{"formula": "Sr2InRuO6", "sg": "P21/c", "case": "(101) surface", "xc": "r2SCAN", "E_surf [J/m^2]": 1.55}
{"formula": "AsTiZr", "sg": "I4/mmm", "case": "point defect O_i", "xc": "r2SCAN", "remark": "in a cell of 24 atoms", "O binding energy (one added atom) [eV]": 4.27, "relaxation volume Ω_rel of an interstitial oxygen atom [Å3]": 5.8}
{"formula": "Ni15Si24Ta", "sg": "P3m1", "case": "(10-11) surface, NM calculation", "xc": "r2SCAN", "E_surf [J/m^2]": 1.64}
{"formula": "Mg2Ge3O8", "sg": "C2/m", "case": "(100) surface", "xc": "r2SCAN", "E_surf [J/m^2]": 0.94}
{"formula": "Cl4Hg3O", "sg": "P213", "xc": "r2SCAN", "net magnetization [Bohr magnetons per atom]": 0.00}
{"formula": "GaRh2Sr2", "sg": "C2/c", "case": "(11-1) surface", "xc": "r²SCAN+rVV10", "E_surf [J/m^2]": 0.89}
{"formula": "Pd4Se", "sg": "P-421c", "case": "(112) surface", "xc": "the study of adsorption in HSE06 (starting from r²SCAN's structures)", "HSE06 adsorption energy of C [eV]": 2.417}
{"formula": "ClMoO4Sm", "sg": "C2/m", "case": "(001) surface", "xc": "r²SCAN+rVV10", "remark": "4f levels left out", "electron affinity Eea calculated with a semilocal XC functional [eV]": 5.19, "ionisation energy I at the semilocal level [eV]": 8.24}
{"formula": "Ca2GaNSn", "sg": "P21/m", "xc": "r2SCAN", "volume [Å³ per atom]": 22.4}
{"formula": "Mg3HgTe4", "sg": "R3m", "xc": "DD-RSH-CAM with spin-orbit coupling", "offset of the lowest direct gap above the band gap calculated with DD-RSH-CAM [eV]": 0.00}
{"formula": "BaO9V4", "sg": "P2/c", "case": "(100) surface", "xc": "r²SCAN+U", "H adsorption energy at an anion site [eV]": -0.58}
{"formula": "Cu24IrMo4Se32Ti3", "sg": "Cm", "xc": "r2SCAN", "remark": "the magnetic order is undecided", "net magnetization [Bohr magnetons per atom]": 0.02}
{"formula": "Ga2O6Ti7", "sg": "C2/m", "xc": "r2SCAN", "formation energy per atom [eV/atom]": -2.36}
{"formula": "Mg3CdTe4", "sg": "P-43m", "case": "interstitial H", "xc": "r²SCAN+rVV10, against HSE06's band edges", "deepest defect level measured from the nearest band edge [eV]": 1.28, "donor level below the CBM [eV]": 1.47, "EA − EV [eV]": 1.28, "defect formation energy of interstitial hydrogen in the +1 charge state for EF at the top of the valence band [eV]": 0.83}
{"formula": "Ce2FeO5", "sg": "Pnma", "xc": "r²SCAN+U", "B0 [GPa]": 147}
{"formula": "BaAu3Ga2", "sg": "Pnma", "xc": "r2SCAN", "formation energy per atom [eV/atom]": -0.59}
{"formula": "Ge3Mn2O8", "sg": "C2/m", "xc": "r²SCAN+U", "formation energy per atom [eV/atom]": -1.97}
{"formula": "Be15PbS8Se8", "sg": "Fmm2", "xc": "r²SCANh", "formation energy per atom [eV/atom]": -0.98}
{"formula": "K3Tl3Bi2", "sg": "Cmcm", "case": "(010) surface", "xc": "RPBE", "remark": "relaxed again to a c axis 7% longer than its try's", "DFT-RPBE OH adsorption energy [eV]": -0.41}
{"formula": "In2Se4Te", "sg": "I4/m", "case": "point defect Sb_Te", "xc": "r²SCAN+rVV10, against HSE06's band edges", "deepest defect level measured from the nearest band edge [eV]": 1.00, "donor level below the CBM [eV]": 1.00, "dopant acceptor ionization energy EA − EV [eV]": 1.65}
{"formula": "Rb2Ge2S5", "sg": "C2/c", "case": "neutral S vacancy", "xc": "r²SCAN+rVV10", "M_tot(with vacancy) − M_tot(pristine) [μB]": 0.00}
{"formula": "In4NiTm", "sg": "Cmcm", "case": "(112) surface", "xc": "r2SCAN", "remark": "on (112), S next to Ni and Tm, H to In and Tm", "r²SCAN co-adsorption energy of adjacent H2S fragments [eV]": -1.51}
{"formula": "CoIr4", "sg": "R-3m", "xc": "r2SCAN", "formation energy per atom [eV/atom]": 0.03}
{"formula": "CSeZr2 MAX phase", "xc": "r2SCAN", "ρ [g/cm3]": 6.88, "energy relative to competing phases [meV/atom]": -112, "atomisation energy per atom [eV/atom]": 6.77, "N(EF) [per eV per atom]": 0.17}